Simulation summary

SnGe3S4 (space group R3) was studied in r²SCANh, where its formation enthalpy equals -0.26 eV atom⁻¹.

SmEr9Bi2Pt2Sn7Ge2SiO42 (space group C2/m) was studied in hybrid DFT (HSE06) (remark: 4f levels left out), where its computed energy gap equals 4.55 eV.

Within DFT (r2SCAN), a (110) slab of SiP (space group P4_2/m) is found to have an E_surf of 0.63 J/m^2.

Within hybrid DFT (HSE06), Sc5Pt2Au3Sn3Bi2 (space group Imm2) is found to have a net magnetic moment μ of 0.00 μ_B/atom.